| formula | space group | case | functional | remark | result |
|---|---|---|---|---|---|
| AsCdS3Tl | C2/m | - | r²SCAN+rVV10 | - | V/N 24.7 Å³ per atom |
| hexagonal BaBeSi | P6$_3$/mmc | - | r²SCAN+rVV10 | - | V/N 24.1 Å³ per atom |
| tetragonal Ca$_3$Sn$_4$Se$_7$ | I4/mmm | - | r²SCAN+rVV10 | - | formation energy from the elements -1.24 eV/atom |
| ZrZn2Al | Fm-3m | - | DFT (PBE) | - | formation energy from the elements -0.10 eV/atom |
| GaSe with 10^18 cadmium dopant atoms per cubic centimetre, synthesized at 900 °C with the anion share set to 1 | - | - | Our DFT code (r²SCAN) | - | log10 hole carrier concentration (cm-3) 17.47; log10(compensating charge concentration [cm^-3]) 14.33; log₁₀(solubility/cm⁻³) 18.03; dopant supersaturation -0.0110 eV |
| monoclinic Rb$_4$CdO$_3$ | Cc | - | DFT (r2SCAN) | - | ρ 4.16 g cm⁻³; energy of cohesion 2.75 eV/atom |
| Na3BaLaO4 | P21/m | - | DFT (r2SCAN) | - | calculated band gap E$_g$ 3.19 eV |
| orthorhombic CsLiO | Cmce | - | hybrid DFT (HSE06) | - | calculated smallest direct band-gap energy E$_g$,dir 3.73 eV |
| (111)-oriented orthorhombic LaAu surface | Cmcm | - | DFT (r2SCAN) | - | work function 2.92 eV |
| WSe2, doped with 10^17.1 cm⁻³ Nb, grown at 1000 °C with anion share 0.3 and 10^−3.5 bar of hydrogen, annealed at 425 °C | - | - | Our DFT code (r²SCAN) | - | log10 hole carrier concentration (cm-3) 17.02; dopant supersaturation -1.55 eV |
| rhombohedral Y$_2$Mo$_4$Al$_3$B$_6$ | R-3m | - | r²SCAN+rVV10 | - | ρ 6.08 g cm⁻³; energy above the convex hull of competing phases -31 meV/atom; energy of cohesion 6.07 eV/atom; total density of states (TDOS) at E$_F$ 0.50 per eV per atom |
| trigonal Zr$_3$Sn$_2$C$_2$ | P-3m1 | - | DFT (r2SCAN) | - | calculated band gap E$_g$ 0.00 eV |
| tetragonal ZrAsS | P4/nmm | - | r²SCAN+rVV10 | - | formation energy from the elements -1.32 eV/atom |
| Rh3Au/Re/Ir(111) at −1.5% strain, 110 °C | - | - | RPBE harmonic vibrations | - | frequency of the M–CO stretching mode for atop-bound CO 446 cm-1; C–O stretch frequency of on-top CO 2022 cm-1 |
| 2H-C drift layer with a thickness of 10 µm and a doping concentration of 5×10¹⁶ cm⁻³ | - | - | DFT (PBEsol) | - | ΔE vs. binaries 22.8 meV/atom |
| triclinic Sr$_6$Ni$_4$Ga$_2$O$_{17}$ | P-1 | - | r²SCAN+U | - | V/N 12.1 Å³ per atom |
| In$_4$As$_3$Sb (ε = −1%) | - | - | VASP (mBJ) | - | second-order radiative rate coefficient B 0.107 10⁻¹⁰ cm³/s; log10 of the direct hole-hole-electron Auger recombination coefficient -26.11 cm⁶/s; valley offset ΔE from Γ to the lower of X and L 0.830 eV |
| GaRhF6 | R-3 | - | DFT (r2SCAN) | - | ρ 5.13 g cm⁻³; energy above the convex hull of competing phases 25 meV/atom; energy of cohesion 4.03 eV/atom |
| Sr2MgZnF8 | Cm | - | r²SCAN+rVV10 | - | ρ 4.35 g cm⁻³; energy above the convex hull of competing phases 16 meV/atom; energy of cohesion 4.96 eV/atom |
| tetragonal trinickel silicide | I4/mmm | - | DFT (r2SCAN) | - | magnetic moment 0.00 μ_B/atom |
| tetragonal Ra$_2$ZnN$_2$ | I4/mmm | - | r²SCAN+rVV10 | - | magnetic moment 0.00 μ_B/atom |
| NC-Si(O)(O)-S-Si-OH dimer model with +0.5% imposed strain | - | - | VASP (PBE, initial state) | - | Si 2p chemical shift for the right-hand atom 0.70 eV |
| rhombohedral Ba$_4$Sc$_2$Si$_2$O$_{11}$ | R-3m | - | NEVPT2 | - | energy of the ⁴T2 crystal-field band of trivalent chromium 1.83 eV; Cr³⁺ ⁴T1(F) band energy 2.79 eV |
| trigonal ThSnI$_6$ | P-31c | - | r²SCAN+rVV10 | - | formation energy from the elements -1.03 eV/atom |
| GaAs with 10^20.1 mercury dopant atoms per cubic centimetre, synthesized at 550 °C with the anion share set to 0.42 | - | - | VASP (PBEsol) | in holes, at the solubility limit | base-10 logarithm of the doping limit per cm³ 17.00 |
| AlSb with 10^18.1 beryllium dopant atoms per cubic centimetre, synthesized at 600 °C with the anion share set to 0.55 | - | - | Our DFT code (r²SCAN) | an upper limit | log10(compensating charge concentration [cm^-3]) 12 |
| monoclinic CsPb$_5$F$_{11}$ | Cm | - | DFT (r2SCAN) | - | calculated band gap E$_g$ 4.57 eV |
| NbNi3 | Pmmn | (001) surface, no spin | DFT (PBE) | - | work function 4.79 eV |
| cubic As$_4$XeKrO$_6$ | F-43m | - | vdW-DF3-opt2 | - | magnetic moment 0.00 μ_B/atom |
| LaTh3N5 | P3m1 | - | hybrid DFT (HSE06) | - | calculated smallest direct band-gap energy E$_g$,dir 1.98 eV |
| tetragonal Na$_2$CdO$_2$ | I4/mmm | - | r²SCAN+rVV10 | - | formation energy from the elements -1.29 eV/atom |
| HfO2: monoclinic HfO2 with 1 Al and 1 N added, and 1 Hf and 2 O removed, in charge state −2, structure 78ae82 | - | - | Our DFT code (PBEsol) | - | energy relative to the starting structure -0.28 eV |